Simulation summary

Nb3Ru (P4/mmm)
functional: DFT (r2SCAN)
Drude plasma frequency: 5.88 eV
rms Fermi velocity ⟨v_F²⟩^(1/2): 6.87 ×10⁵ m/s
ρ0 × λ: 10.4 ×10⁻¹⁶ Ω m²
lowest Drude plasma frequency: 5.65 eV
maximum plasma frequency: 5.99 eV
resistivity scaling figure of merit ρλ for the best axis: 9.90 ×10⁻¹⁶ Ω m²

C6H24N4O8 (P-1)
functional: r2SCAN+rVV10
electron density-of-states effective mass: 2.9 m₀
effective density of states for electrons at T = 300 K: 1.3e+20 cm^-3
E_CB2 − E_CB1: 0.87 eV
effective mass of a hole (m*h): 31 m₀
density-of-states mass md* for holes: 19 m₀
hole effective density of states (Nv) at 300 K: 2.1e+21 cm^-3

Ti8ZnBi2 (C2/m)
functional: DFT (r2SCAN)
elastic modulus c44: 80.0 GPa
elastic modulus c55: 50.9 GPa
elastic modulus c66: 76.0 GPa
elastic modulus c15: -4.6 GPa
elastic modulus c25: 8.5 GPa
elastic modulus c35: 5.8 GPa

La2NiAu3Ge4 (P-4m2)
functional: DFT (r2SCAN)
ΔEf: -0.62 eV/atom

WRu3 (I4/mmm)
functional: DFT (r2SCAN)
Drude plasma frequency: 6.85 eV
rms Fermi velocity ⟨v_F²⟩^(1/2): 5.57 ×10⁵ m/s
ρ0 × λ: 6.34 ×10⁻¹⁶ Ω m²
lowest Drude plasma frequency: 6.74 eV
maximum plasma frequency: 7.07 eV
resistivity scaling figure of merit ρλ for the best axis: 6.32 ×10⁻¹⁶ Ω m²

SrYCuTe3 (P2_1/m)
functional: r2SCAN+rVV10
elastic modulus c11: 54.4 GPa
elastic modulus c12: 28.3 GPa
elastic modulus c13: 33.5 GPa
elastic modulus c22: 92.0 GPa
elastic modulus c23: 21.2 GPa
elastic modulus c33: 63.8 GPa

Mn2NiSi (F-43m)
functional: DFT (r2SCAN)
reflectivity (450 nm): 48 %
reflectivity (550 nm): 45 %
reflectivity (633 nm): 41 %
reflectivity (650 nm): 41 %

CuNiS2 (Pmn21)
functional: DFT (r2SCAN)
volume per atom: 15.2 Å^3/atom